Computed values

a free-standing (010) film of 10 cation layers cut from θ (C2/m) Al2O3, indexed on a 11.8 × 2.9 × 5.6 Å cell, with 6 H2O taken up on each face per 64 Å² cell | r2SCAN on r2SCAN+rVV10 geometries (remark: the same calculation in r2SCAN+rVV10 missed its lab check) | E_surf (mean of both faces, relative to the crystal and free H2O at 0 K): -0.36 J/m^2 | average adsorption energy E_ads per H2O molecule, referenced to the clean slab (negative if favourable): -1.511 eV
cubic zirconium(III) nitride in Fm-3m, #225, uniaxial strain ⊥ (110), zero transverse strain | r2SCAN | σ_true (tension, ε = 1.2%): 5.31 GPa | σ_true (tension, ε = 3%): 12.6 GPa | σ_true (tension, ε = 6%): 22.8 GPa | σ_true (tension, ε = 9%): 30.9 GPa | σ_true (tension, ε = 12%): 37.3 GPa | σ_true (tension, ε = 15%): 41.9 GPa